Within PBEsol, Li₅CuO₂Te (No. 123) is found to have an electron effective mass of 0.61 m_e.
Within r2SCAN, GeC (R-3m) (-1% biaxial strain in the (0001) plane) is found to have a strain normal to the (0001) plane of 0.154 %.